Calculated properties

DFT (r2SCAN) gives TiWAlC in P-6m2 an E_f of -0.50 eV atom⁻¹.
DFT (r2SCAN) predicts that Ta4AlW5 in P4/mmm (+2.4% biaxial strain in the (100) plane) has a c lattice constant of 15.76 angstrom, a calculated density of 16.39 g/cm^3, a ⟨d_NN⟩ of 2.789 angstrom, a minimum first-shell distance around Al of 2.701 angstrom, a distance from aluminum to the furthest atom in its first coordination sphere of 3.356 angstrom and a lattice strain perpendicular to the (100) planes of -2.360 %.
DFT (LDA) predicts that Na3TeF in Pm-3m (ε_biax = +1% in the (001) plane) has a V/N of 19.4 A^3/atom.
MACE-MPA-0 (machine-learned potential) predicts that PdCoNiSi6 in Imm2 has a Hill-averaged shear modulus G_H of 32.15 GPa, a Young's modulus E in the Hill approximation of 90.25 GPa, a Poisson's ratio from the Hill-averaged bulk and shear moduli of 0.404, a polycrystalline longitudinal sound velocity of 6.230 km/s, a polycrystalline shear wave velocity of 2.505 km/s and a Debye temperature from elastic constants of 349.4 K.
DFT (PBEsol) predicts that InPS3 in Immm (remark: doubtful: two programs disagree under PBEsol) has an electron effective mass of 0.52 m_0.
MACE-MPA-0 (machine-learned potential) predicts that A15 Nb3Ir (ε_biax = -1.2% in the (111) plane) has an energy difference ΔE with respect to the unstrained lattice of 4.698 meV per atom and a mean biaxial stress (tension positive) of -3.604 GPa.
OFR2 predicts that ordered Zr1.5Ti1.5CN2 in Pmm2 (uniaxially strained by +2.4% along [010]) has a density of states within about 0.4 eV of the Fermi energy of 0.352 states/eV per atom.
DFT (LDA) predicts that Rh8Cu in I4/mmm has a density of states within about 0.2 eV of the Fermi energy of 1.697 states/eV per atom.